compound & space group & system & functional & remark & result \\
\hline
ZrMoWO$_{8}$ & Cm & +0.75% uniaxial strain along [010] & PBEsol & - & lattice constant a 9.689 Å; lattice constant b 6.064 Å; lattice constant c 6.292 Å; density 4.537 g/cm³; mean distance to the nearest neighbour 1.811 Å; shortest distance from O to its first shell of neighbours 1.760 Å \\
Sr$_{4}$Hg$_{3}$Ga & Pmm2 & - & HSE06 & without LO-TO splitting & highest zone-center phonon 132 cm-1 \\